First-principles data

[HSE06 on r²SCAN geometries] non-crystalline InGaZnO4, Zn atom (bonded to 3 O; 3.16 Å from the defect) at an O vacancy holding one H (charge -1; as H on metal; the missing O was bonded to 3 In and 1 Zn; nearest metals Zn at 1.5 Å, Zn at 1.7 Å, Zn at 1.8 Å, Zn at 2.4 Å and Zn at 3.2 Å) (remark: such values missed their lab check; a learned potential made the glass; metals trap two of the electrons, and in HSE06 such forms are almost never as stable as charge +1; includes a lasting rearrangement of the glass): quadrupole coupling C_Q of ⁶⁷Zn = 51.1 MHz